First-principles data

Within B2GP-PLYP-D3(BJ)//ωB97X-D3(BJ), gaseous MoH4 (name: molybdenum tetrahydride) (remark: not checked against measurements) is found to have a vertical IE of 9.41 eV, an AIE (cation rearranges) of 7.88 eV, an electron affinity (vertical) of 0.56 eV, an EA_ad of 1.17 eV and a first VDE of the corresponding monoanion of 1.65 eV. Within PBE0-D3(BJ)//ωB97X-D3(BJ), gaseous RhCp(CO)(PF3) (name: carbonyl(cyclopentadienyl)(trifluorophosphine)rhodium) (remark: not checked against measurements) is found to have a vertical IE of 7.72 eV, an adiabatic ionisation energy of 7.35 eV, an EA_ad of 0.76 eV and a first VDE of the corresponding monoanion of 1.62 eV. Within CCSD(T)//ωB97X-D3(BJ), gaseous AlCl(NMe2) (name: chloro(dimethylamido)aluminium) (remark: not checked against measurements) is found to have a vertical IE of 8.08 eV, an adiabatic ionisation energy of 7.10 eV, an electron affinity (vertical) of 1.30 eV, an EA_ad of 1.78 eV and a first VDE of the corresponding monoanion of 2.21 eV. Within r2SCAN-D4//ωB97X-D3(BJ), gaseous Hf(OMe)4(CO) (name: carbonyltetramethoxohafnium) (remark: not checked against measurements) is found to have a vertical IE of 8.46 eV, an adiabatic ionisation energy of 8.32 eV, an EA_ad of 0.69 eV and a first VDE of the corresponding monoanion of 1.73 eV.